Calculated properties

the gas-phase reaction SbH2(nPr) → SbH2 + nPr was studied in PBE0-D3(BJ), where its reactant Sb-C distance to the leaving group equals 2.167 angstrom, its total Wiberg-Mayer bond index to the leaving ligand equals 0.96, its k_rel (relaxed force constant) of the bond undergoing dissociation equals 197 N/m, its Bader charge of the leaving ligand in the reactant equals -0.30 e and its De to unrelaxed fragments equals 269 kJ/mol.